Calculated properties

1. Ta [Im-3m], dilute W solute: DFT-r2SCAN (remark: it replaces Ta) E_sol relative to the pure solute element -0.23 eV, heat of solution ΔH_sol at the solubility limit 0.02 eV, volume change of the host lattice -2.5 Å³ per solute atom, strongest solute–vacancy binding energy among neighboring sites 0.04 eV
2. CaCu5-type YFe5 [#191], (10-11) surface, Fe termination above Fe and Fe and, on the other side, YFe2 termination above Fe: DFT-r2SCAN avg. surface energy γ_s 2.04 J m⁻², mean surface stress (f_xx + f_yy)/2 (tension positive) 1.3 N/m